Simulation summary

With PBEsol, we obtain for a neutral Sc-on-Zn antisite in ScCoPdZn in F-43m (32-atom cell) a DOS within ~0.4 eV of E_F of 0.539 states/eV per atom.

With r²SCAN, we obtain for Pd5Cu2 in C2/m a calculated VBM–CBM gap of 0.00 eV.

With r²SCAN, we obtain for Al2Ni(100) in C2/m (19.2 Å slab) (remark: doubtful) a DOS within ~0.2 eV of E_F of 0.449 states/eV per atom.

With PBEsol, we obtain for neutral Cu at an interstitial site in VZrSi2O7 in C2 (calculated in a cell of 33 atoms) a maximum host-atom displacement of 1.066 Å.